According to MACE-MPA-0 (machine-learned potential), hexagonal WZrS₃Te (P6̄m2, No. 187) (remark: doubtful: it includes the strain energy of another functional's geometry) has a formation energy per atom of -0.8 eV/atom.
According to PBE+D3(BJ), AsSb3SeTe5 (Cm) has a formation energy per atom of 0.0 eV/atom.